Calculated properties

amorphous Nb2O5-Ta2O5 (molar ratio 59:41) by DFT-r2SCAN (remark: a learned potential made the glass) => static dielectric constant 21.9
amorphous C58Si42 (density 2.475 g/cm³) by r²SCAN+rVV10 (remark: a learned potential made the glass) => modulus of elasticity 231 GPa, average bond length 1.873 angstrom, formation energy relative to the pure elements 0.377 eV per atom, hydrostatic pressure -8.3 GPa